Computed values

ScCu₃O₃ in P2/c was studied in DFT (r2SCAN), where its magnetization M equals 0.00 Bohr magnetons per atom.

CuCaSF in P4/nmm was studied in DFT (r2SCAN), where its magnetization M equals 0.00 Bohr magnetons per atom.

Within r²SCAN+rVV10, InTe in Pnnm is found to have a magnetization M of 0.00 Bohr magnetons per atom.

Within hybrid DFT (HSE06), ZnGaAlAs2Se in Pmn21 is found to have a magnetization M of 0.00 Bohr magnetons per atom.

Within DFT (r2SCAN), Sr3Nb4O12 in Im-3 is found to have a magnetization M of 0.00 Bohr magnetons per atom.

Within DFT (r2SCAN), AlLi₃S₂ in P3̄m1 is found to have a magnetization M of 0.00 Bohr magnetons per atom.

AlZn₃Sb₃ in C2/c was studied in r²SCAN+rVV10, where its magnetization M equals 0.00 Bohr magnetons per atom.

Within DFT (r2SCAN), Ni₆NdCa in Pm (remark: 4f moments left out; the magnetic order is undecided) is found to have a magnetization M of 0.19 Bohr magnetons per atom.